DFT results

Mg$_{6}$TeSe$_{5}$ (C2/m, #12) by LAK => energy of mixing from MgSe and MgTe in the Fm-3m structure 21.59 meV/atom
Mg6Te5Se (C2/m) by LAK => energy of mixing from MgSe and MgTe in the Fm-3m structure 16.82 meV/atom